DFT results

* baddeleyite-type titanium(IV) oxide (010) surface (P2_1/c), slab thickness = 7.3 Å: PET-OMAD-S (machine-learned potential) surface energy per unit area 1.9 J/m2; vs experiment: TiO2 (rutile, P42/mnm): mean surface energy = 2.2 J/m² (surface enthalpy)
* monoclinic Na6ZnSn2 (010) surface (C2/m), slab thickness = 8.2 Å: GGA-PBE surface energy per unit area 0.4 J/m2
* vacancy-ordered double perovskite cesium hexachlorotungstate(IV), (111)-oriented surface, slab thickness = 6.1 Å: r2SCAN meta-GGA (remark: doubtful: it includes the strain energy of another functional's geometry) surface energy per unit area 0.1 J/m2
* monoclinic ZnWO4 (zinc tungsten oxide) (P2/c), (001)-oriented surface, slab thickness = 5.0 Å: MACE-MPA-0 (machine-learned potential) surface energy per unit area 0.7 J/m2
* tetragonal RhCuAl4 (100) surface (I422), slab thickness = 9.1 Å: GGA-PBEsol (remark: doubtful: it includes the strain energy of another functional's geometry) surface energy per unit area 1.7 J/m2
* orthorhombic iron ditelluride (010) surface, slab thickness = 18.8 Å: DFT-LDA (remark: doubtful: it includes the strain energy of another functional's geometry) surface energy per unit area 1.2 J/m2
* rhombohedral PdNi (11-20) surface (R-3m), slab thickness = 6.6 Å: DFT-LDA surface energy per unit area 2.5 J/m2
* orthorhombic TiTaSi4 (010) surface (Amm2), slab thickness = 7.1 Å: GGA-PBEsol (remark: doubtful: it includes the strain energy of another functional's geometry) surface energy per unit area 2.0 J/m2
* rhombohedral PbSnSe2 (11-20) surface (R-3m), slab thickness = 4.3 Å: revTPSS (remark: doubtful: it includes the strain energy of another functional's geometry) surface energy per unit area 0.2 J/m2
* trigonal CdZnSSe (11-20) surface (P3m1), slab thickness = 4.1 Å: MACE-MPA-0 (machine-learned potential) surface energy per unit area 0.2 J/m2
* orthorhombic Cd2SSe (100) surface (Pmn2_1), slab thickness = 8.4 Å: LAK (remark: doubtful: it includes the strain energy of another functional's geometry) surface energy per unit area 0.4 J/m2
* tetragonal SrCu2Sb2 (100) surface (P4/nmm), slab thickness = 6.9 Å: GGA-PBE surface energy per unit area 0.6 J/m2